{"formula": "PdNa2H2", "sg": "I4/mmm", "xc": "WC", "calculated band gap [eV]": 0.00}
{"formula": "NbTaO5", "sg": "Pm", "case": "+1% biaxial strain in the (010) plane", "xc": "DFT (PBE)", "energy relative to the unstrained cell [meV/atom]": 3.880, "mean in-plane stress, positive in tension [GPa]": 4.493}
{"formula": "TiMn2", "sg": "P63/mmc", "case": "+3% uniaxial strain along [1-100]", "xc": "rSCAN", "calculated band gap [eV]": 0.00}
{"formula": "SnTi2PbO6", "sg": "P4/mmm", "case": "at 3 GPa", "xc": "DFT (PBE)", "remark": "without LO-TO splitting", "top optical phonon [cm-1]": 698}
{"formula": "VPtNi", "sg": "Pmmm", "xc": "DFT (PBE)", "density of states within about 0.2 eV of the Fermi level [states/eV per atom]": 0.799}
{"formula": "InAuO2", "sg": "P4mm", "xc": "PBE+D3(BJ)", "volume [Å³/atom]": 14.1}
{"formula": "Cu3Ni4Co3", "sg": "P3m1", "case": "-1% biaxial strain in the (0001) plane", "xc": "EAM (force field)", "volume [Å³/atom]": 11.2}
{"formula": "YAlN2", "sg": "P3m1", "xc": "revPBE", "bulk modulus [GPa]": 128}